Computed values

Compound  Space group  System  Method  Remark  Surface energy per unit area [J m⁻²]
Al3Fe14Dy2  No. 166  (10-11) slab  r2SCAN  -  1.82
BiCaO3  No. 14  (11-1) slab  r²SCAN+rVV10  -  1.01
Pb2In3Br7  Cmc21  (100) surface  r2SCAN  -  0.05
FeLi4SbTe2O12  No. 1  (001) slab  r2SCAN  may be polar  1.08
NiTi2Zr  No. 63  (112) slab, spin-unpolarized  r2SCAN  -  2.12
ZrSc3N3  No. 12  (203) slab  r2SCAN  -  1.60
RhRu3  No. 194  (10-11) slab  r2SCAN  -  3.12
NiDy2As2  No. 194  (10-13) slab, spin-unpolarized  r2SCAN  -  1.31
La3CSb  P63/mmc  (30-31) surface  r2SCAN  -  0.75
Nb3P  No. 223  (221) slab  r2SCAN  -  2.01
Mo3Si4  I4/mmm  (112) surface  r2SCAN  -  2.42
KNaSe  Pnma  (001) surface  r²SCAN+rVV10  -  0.45
RhCu2Ga7  P4/mnc  (102) surface  r2SCAN  -  0.92
NaSrLaF6  P3  (10-10) surface  r2SCAN  may be polar  0.74
CaAl2O4  P21/c  (10-1) surface  r2SCAN  perhaps lowered by a distortion  1.31
Sn3HgSbAs  No. 11  (100) slab  r²SCAN+rVV10  -  0.40
Ba6BiP3  P21/m  (10-2) surface  r²SCAN+rVV10  perhaps lowered by a distortion  0.64
triclinic NiBiO3  -  (001) slab  r²SCAN+U  may be polar  0.90
SnRh4Sb12  No. 204  (310) slab  r2SCAN  perhaps lowered by a distortion  0.76
CaRhIn  Pnma  (100) surface  r2SCAN  -  1.00
antiperovskite SnY3C  -  (210) slab  r2SCAN  -  1.40
ZnCa6Li2  No. 69  (010) slab  r2SCAN  -  0.50
Sr2N  No. 166  (0001) slab  r²SCAN+rVV10  -  0.46
huntite-type GdGa3B4O12  -  (11-23) slab  r2SCAN  -  1.16